Computed values

Cd3FeCu2O6 (C2/m)
functional: LDA
theoretical band gap Eg: 0.00 eV

CuGePTe (R3m, No. 160)
functional: r2SCAN+D3(BJ)-ATM
theoretical band gap Eg: 0.00 eV

S10Sn3Ti2 (P-3m1, No. 164), constrained to the Hf2Sn3S10 lattice
functional: HSE06+D3(BJ)
theoretical band gap Eg: 1.20 eV

MgHg3ZnTe5 (R3m)
functional: HSE06
theoretical band gap Eg: 0.57 eV

Au4PdSn (C2/m, No. 12), ε_biax = +1.5% in the (010) plane
functional: HSE06
theoretical band gap Eg: 0.00 eV

BaBr6CdSr (Imm2, No. 44)
functional: RS-DDH+SOC
theoretical band gap Eg: 3.99 eV

LaNSbZn (R3m, No. 160), constrained to the LaZnAsN lattice
functional: HSE06
theoretical band gap Eg: 0.00 eV

monoclinic HfO2 (P21/c), +3% uniaxial strain along [001], other dimensions held
functional: evGW0@PBEsol
theoretical band gap Eg: 6.05 eV
experiment: unstrained HfO2 (monoclinic, P21/c): band gap = 5.7 eV